Computed values

compound, space group, theory, result, expt.
rock-salt InSe, Fm-3m, r²SCAN+rVV10, crystal density 6.50 g/cm³; decomposition energy ΔE_d (compound minus competing phases) 98 meV atom⁻¹; cohesive energy (E_coh) 3.23 eV/atom; density of states at the Fermi level 0.50 per eV per atom, InSe (phase not stated): density 5.55 g/cm³
rhombohedral cesium dichloroiodate (CsICl2), R-3m, r²SCAN+rVV10, crystal density 4.00 g/cm³; decomposition energy ΔE_d (compound minus competing phases) -52 meV atom⁻¹; cohesive energy (E_coh) 2.60 eV/atom, density 3.86 g/cm³
orthorhombic stannous iodide (SnI2), Pnma, r²SCAN+rVV10, crystal density 4.97 g/cm³; decomposition energy ΔE_d (compound minus competing phases) 18 meV atom⁻¹; cohesive energy (E_coh) 2.63 eV/atom, "SnI2 (C2/m): cohesive energy 2.27 eV per atom (heats of formation); SnI2 (monoclinic, C2/m): density 5.28 g/cm³"
RbSc(SO4)2, C2/m, r²SCAN+rVV10, crystal density 2.96 g/cm³; decomposition energy ΔE_d (compound minus competing phases) -24 meV atom⁻¹; cohesive energy (E_coh) 5.09 eV/atom, -
hexagonal Sn2Ti6B, P-62m, DFT (r2SCAN), crystal density 5.88 g/cm³; cohesive energy (E_coh) 4.97 eV/atom; density of states at the Fermi level 0.585 per eV per atom, -
CsW3O9, P6/mmm, DFT (r2SCAN), crystal density 7.58 g/cm³; decomposition energy ΔE_d (compound minus competing phases) -13 meV atom⁻¹; cohesive energy (E_coh) 6.25 eV/atom; density of states at the Fermi level 0.11 per eV per atom, -
tetragonal BaNa2H3Cl, I4mm, rev-vdW-DF2, crystal density 2.64 g/cm³, -
KLi2PS4, I-42m, DFT (r2SCAN), crystal density 2.05 g/cm³, -